Computed values

amorphous In-Ga oxide (In:Ga = 3:1), O atom (bonded to 4 In; 3.55 Å from the defect) at interstitial H (charge +1; as a hydroxyl; nearest metals In at 2.6 Å, In at 2.7 Å, In at 2.8 Å, Ga at 2.9 Å and In at 3.5 Å) / HSE06 on r²SCAN geometries (remark: such values missed their lab check; a learned potential made the glass) / C_Q(¹⁷O): 2.20 MHz
Mg and Mo co-doped wurtzite AlN (6.25% and 2.08% of cation sites, respectively), fully relaxed Al44Mg3MoN48 supercell, one special quasi-random structure / DFT-HSE06 (remark: this method missed its lab check) / computed bandgap energy (counting any defect levels): 2.50 eV
the reaction WO2Cl* → WOCl* + O* on Si-terminated tetragonal WSi2(112) / RPBE//rev-vdW-DF2 (remark: this method puts whole depositions too far uphill; the surface itself rearranges) / ΔE_rxn (species adsorbed separately): 0.09 eV
cluster of 6 cobalt atoms on the (101) face of α-cristobalite SiO2 bearing 4.9 silicon-bound CH3 groups per square nanometer, lowest-energy structure found, unreacted with the surface / DFT-PBEsol (remark: the same calculation in r2SCAN+rVV10 missed its lab check; rests on an intact structure that is metastable against reacting with the surface) / energy released per atom when isolated adatoms aggregate into the cluster (positive if exothermic): 2.92 eV / E_form per atom (vs. bulk metal): 2.44 eV / cohesive energy per atom of the adsorbed cluster, including its bonding to the surface, vs. free atoms (positive = bound): 3.38 eV / dissociation energy into adsorbed 4-atom and 2-atom clusters: 4.90 eV / dissociation energy into adsorbed 3-atom and 3-atom clusters: 5.25 eV
an isolated pair of neutral Zn and Lu atoms, lowest electronic state found, spin-unrestricted / scalar-relativistic ωB97M-V (remark: unlike r2SCAN's) / number of unpaired electrons (nα − nβ) at r = 0.4 Å: 1 / number of unpaired electrons (nα − nβ) at r = 2 Å: 1
O interstitial in an amorphous Ga-Zn mixed oxide (Ga:Zn = 1:5 by moles of metal), at a site where it relaxes in charge state 0 to a peroxide ion, with O–Zn bonds of 2.01, 2.05 and 2.08 Å on one O and 2.00 and 2.14 Å on the other / DFT-HSE06 (remark: a learned potential made the glass; not checked against measurements, and a related check on crystals missed; a single hole may be bound too weakly; one site in one model; includes a lasting rearrangement of the glass; a lower form of another sort isn't counted) / E_CBM - E(-/2-): 1.78 eV / E(-/2-) - E_VBM: 0.79 eV
aluminum, diffusion of the Ru_Al-V_Al complex, path: the lowest for long-range travel / DFT-PBEsol (remark: a rival form or path lies close; this method missed its lab check) / minimum eigenvalue of ΔPij = Pij(saddle) − ⟨Pij(ground state)⟩, averaged over orientations, P being the elastic dipole tensor (positive for expansion): 4.1 eV / second-largest eigenvalue of the migration dipole tensor P_sad − ⟨Pgs⟩, ground state averaged over its orientations, positive sign for dilation: 6.3 eV / largest eigenvalue of ΔPij = Pij(saddle) − ⟨Pij(ground state)⟩ averaged over orientations (positive for lattice expansion): 6.5 eV
uncovered (111) face of copper, Si atom (in CH3Cl2Si; bonded to C and 2 Cl, and to Cu of the surface) of reacted SiMeCl3 (split into CH3Cl2Si (on Cu) and Cl (on Cu)), 1.14 nm⁻² coverage / r²SCAN on r²SCAN+rVV10 geometries (remark: other products may be lower) / ground-state Bader charge of Si: 2.03 e / q_Bader(Si) with the core hole (hole charge included): 1.26 e / core-hole-induced increase in the adsorbate's Bader electron count (overestimates CT): 0.96
an extra Na atom in organosilicate glass (SiCOH) with one methyl group to three Si, charge 0, mean over cells / PBEsol on r²SCAN geometries (remark: not checked against measurements; the glass is a bond-switching model; charge or spin leaves the guest in some cells) / diffusion barrier for 10 Å of travel starting at the global-minimum site: 0.36 eV
IGZO in P2/m, monoclinic, interstitial nitrogen atom, Ga and Zn ordered in rows, charge +2, spin 1/2, about Cs symmetry, nucleus: In with 6 O at 2.10 to 2.39 Å, 3.07 Å from the atom with the most spin, mean of 2 alike / DFT-HSE06 / net unpaired spin inside the atomic Voronoi polyhedron: 0.004 electrons / PAW-sphere s spin population of the atom: 0.002 electrons / spin-up minus spin-down p occupation in the atom's PAW sphere: 0.002 electrons / d contribution to the site's PAW-sphere spin magnetisation: 0.001 electrons
gas-phase dissociative electron attachment e⁻ + HfCpCl2 → HfCl2⁻ + Cp / B2GP-PLYP-D3(BJ)//ωB97X-D3(BJ) (remark: not checked against measurements) / thermochemical threshold at 0 K: 3.45 eV
the Σ17 (530)[001] symmetric tilt grain boundary in fcc Ir / LAK + Landauer transport (remark: the same calculation in r2SCAN missed its lab check) / RA: 0.546 fΩ m² / ⟨R⟩, average electron reflection probability: 52.4 % / Landauer conductance per unit area: 0.9595 ×10¹⁵ S/m²
an O vacancy near the interface of amorphous SiO2 on amorphous InGaZnO4, 0.8 Å into the amorphous InGaZnO4 from interface 1 / HISS (remark: one site in one model; one charge is only metastable; the glass itself may hold the carrier; a lower structure may be missing; the same calculation in HSE06 missed its lab check) / (+2/+1) charge transition level above the VBM of amorphous InGaZnO4: 4.48 eV / (+2/0) charge transition level above the VBM of amorphous InGaZnO4: 3.87 eV
amorphous In-Ga-Zn oxide (In:Ga:Zn = 3:1:1), O atom (bonded to 3 In; 3.49 Å from the defect) at interstitial H (charge -1; as H on metal; nearest metals In at 1.9 Å, In at 2.1 Å, In at 2.9 Å, In at 3.2 Å and In at 3.7 Å) / DFT-r2SCAN (remark: not checked against measurements; a learned potential made the glass; usually not the lowest form at this charge; includes a lasting rearrangement of the glass; without the cell's charged background, about 0.2 eV higher per unit of positive charge; with the core hole its sign may differ) / initial-state oxygen 1s core-electron binding energy minus its mean value in the film without defects: -0.35 eV / initial-state O 1s core-level binding energy shift relative to the same atom in the defect-free structure: -0.07 eV
dissociation of aqueous [Au(OH)(H2O)3]²⁺ into [Au(OH)2(H2O)2]⁺ and H⁺ / ωB97M-V/SMD//B3LYP-D4 with no outer waters and a literature proton hydration energy (remark: this method missed its lab check; the method's mean absolute error on like measurements is 4.1 log units) / pK_a at 25 °C: -12.1 / standard-state reaction Gibbs free energy (25 °C): -69.0 kJ/mol
F⁻-induced Ge–Si bond scission in the SiGe model cluster GeHF2-SiH3 in water, plus 3 explicit H2O, etchant conc. 1 M, proceeding associatively / r²SCAN-D4/SMD//B3LYP-D4 (remark: this method missed its lab check; B3LYP-D4 and ωB97M-V disagree, so the saddle may be misplaced; ωB97M-V's barriers for Ge and SiGe are far above those from measured etch rates) / largest free energy barrier at 25 °C measured from the reactants or any preceding minimum: 136.2 kJ/mol / log10 of the Eyring rate constant per bond (s⁻¹) at 25 °C and 1 M etchant: -11.1
monoclinic (P21/c) Hf0.5Zr0.5O2 with Si on 9.38% of the cation sites, stress-free, one quasi-random Zr15Hf14Si3O64 cell / r²SCAN+rVV10 (remark: the monoclinic phase is strongly distorted) / effective coordination number of Si: 4.3 / average length of bonds to Si: 1.702 Å / effective coordination number of Hf: 6.5 / average length of bonds to Hf: 2.119 Å / effective coordination number of Zr: 6.2 / average length of bonds to Zr: 2.116 Å
otherwise hydrogen-terminated Si(001) 2x1 surface with rebonded SB-type steps, reaction AsH2C(CH3)3(g) → AsHC(CH3)3* + H* (dissociative adsorption) at the two atoms of the upper terrace's last dimer (bare Si and bare Si), periodic surface cell, 4.73 nm² / r²SCAN+rVV10 / TS distance between the As and Si atoms that become bonded: 2.39 Å / TS distance between the H and Si atoms that become bonded: 2.28 Å / d(As–H) at the TS (bond cleaved): 1.61 Å / lower bound on the imaginary frequency of the transition state: 716 1/cm
amorphous In-Ga-O with In:Ga = 1:2, O atom (bonded to 1 In and 2 Ga at 1.86 to 2.17 Å), quenched structure 1, no defects / DFT-r2SCAN (remark: such values missed their lab check; a learned potential made the glass) / C_Q(¹⁷O): -4.42 MHz / η (EFG): 0.64
Si0.5Ge0.5(100)-(2×1), with one Cl on each dimer atom, etch step Cl2(g) → 2 Cl (together on the site's own Si), with the surface's Ge-Si (the named bond) and Si-Cl parted (the first reaction of Cl2 near the Si-Ge back bond of (*Ge)(*Si)SiCl2; once the site has reacted with 1 Cl2), 1.22 nm² cell / rev-vdW-DF2//r²SCAN+rVV10 (remark: r2SCAN+rVV10 missed its lab check on barriers; a higher saddle may lie on the way; another bond may react more easily; includes the strain of a crowded layer; one random arrangement of the alloy) / ΔE‡ relative to the adsorbed state: 0.65 eV / transition-state energy relative to the separated reactants: 0.45 eV / energy barrier for the back reaction: 2.35 eV / effective barrier, defined as the largest rise from any state to a later state: 0.65 eV
the gas-phase ligand exchange GeCl4 + SiH2Cl2 → GeHCl3 + SiHCl3 / PBE0-D3(BJ)//ωB97X-D3(BJ) (remark: not checked against measurements) / ΔHr(T = 298 K): -35.0 kJ/mol
gas-phase dissociation TiCl4(SMe2) → TiCl4 + Me2S / ωB97M-V//ωB97X-D3(BJ) (remark: not checked against measurements) / D_0: 0.50 eV
a-Na2Si2O5, reaction Si-O + H2O → Si-OH + H-O of one molecule with one Si-O bond, at one 1.57 Å bond picked for a low transition state, with the attacked Si bonded to 4 O, and the leaving O to 1 Si and 3 Na at angles of 119°, 119° and 120° to the bond, at the transition state / r²SCAN+rVV10 (remark: a learned potential made the glass; other bonds change too; the attacked bond doesn't fully break) / imag. freq. (rest of host fixed): 174 1/cm / Si–O distance for the scissile bond (attacked to departing atom): 1.64 Å / d(Si–O) between the attacked atom and the O from the molecule: 2.33 Å / distance d(O–H) between the molecule's O and the H being transferred: 1.56 Å / distance between the leaving O and the transferred H: 1.03 Å
osmium monosilicide in Pm-3m, cubic, 0.2 atomic percent excess silicon / PBEsol + transition-state theory with r²SCAN vibrations (remark: the same calculation in r2SCAN missed its lab check on diffusion in compounds; a lower path may exist) / activation energy for net-transport (non-tracer) diffusion of whole formula units at 300 °C: 4.39 eV / common logarithm of the net-transport formula-unit diffusivity (not a tracer diffusivity) in cm²/s at 100 °C: -59.2 / common logarithm of the net-transport formula-unit diffusivity (not a tracer diffusivity) in cm²/s at 300 °C: -38.0 / common logarithm of the net-transport formula-unit diffusivity (not a tracer diffusivity) in cm²/s at 400 °C: -32.8
gas-phase reaction CH2CHCHCH2 → CH2CCCH2 + H2 / CCSD(T)//PBE0-D3(BJ) (remark: the same calculation in ωB97M-V missed its lab check on main-group barriers) / ΔH‡ at 298 K for one step: 482.8 kJ/mol
Cu2O in Pn-3m, Sn on Cu's site, with the pure elements as reservoirs / r²SCAN with HSE06 band edges (remark: not converged with the cell's size; not checked against measurements) / ΔHf (EF = E_VBM + Eg/2): 0.50 eV / preferred defect charge q with the electron chemical potential at mid-gap: 1 e
gas-phase dissociative electron attachment e⁻ + MgCl(OiPr) → MgCl + OiPr⁻ / PBE0-D3(BJ)//ωB97X-D3(BJ) (remark: not checked against measurements) / thermochemical threshold at 0 K: 2.19 eV
reaction Mo(N(CH3)2)4* → Mo(N(CH3)2)3* + N(CH3)2* on Mo(110) precovered with 11.4 O per nm², cell cross-section 1.75 nm^2 / r²SCAN+rVV10//rev-vdW-DF2 (remark: the same calculation in rev-vdW-DF2 missed its lab check on clean surfaces' barriers; the layer has a lower arrangement that the search missed; the saddle has no imaginary mode on a rigid slab; the layer rearranges into a higher form than its reference, and a lower one may exist; getting through the layer probably has a higher barrier) / transition-state level on the energy profile, with the gas-phase reactant as zero: -2.32 eV
initially clean Ge(100)-p(2×2) with buckled dimers after adsorption of 12.5 O atoms per nm², reaction O(g) → O(surface), 1.28 nm^2 surface supercell / r²SCAN+rVV10 (remark: this method missed its lab check on metals; a rebuilt layer, which a real surface needn't reach) / cumulative average reaction energy up to this coverage, starting from zero: -5.62 eV
Si-O cleavage by aqueous HF/CH3COOH in a Si(OH)3-OSi(OH)3 cluster representing SiO2, 3 further explicit waters, etchant at 1 mol/L, its parts already together, a second alternative to the lowest path found, associative path / r²SCAN-D4/SMD//B3LYP-D4 (remark: this method missed its lab check) / largest free energy barrier at 25 °C measured from the reactants or any preceding minimum: 44.6 kJ/mol
polar orthorhombic (Pca21) HfO2, clamped to the polar phase's (001) plane at +1% biaxial strain, in its own lowest orientation / DFT-PBEsol (remark: not checked against measurements) / ΔE relative to the polar Pca2_1 film: -4.5 meV per formula unit
NiSb2 in Pnnm, r2SCAN structure, axes c < a < b / LAK / ballistic conductance per unit area across the (001) plane: 0.496 ×10¹⁵ S/m² / ballistic conductance per unit area across the (100) plane: 0.449 ×10¹⁵ S/m² / ballistic conductance per unit area across the (010) plane: 0.438 ×10¹⁵ S/m² / ballistic conductance per unit area across the (110) plane: 0.459 ×10¹⁵ S/m² / ballistic conductance per unit area across the (101) plane: 0.502 ×10¹⁵ S/m² / ballistic conductance per unit area across the (011) plane: 0.483 ×10¹⁵ S/m²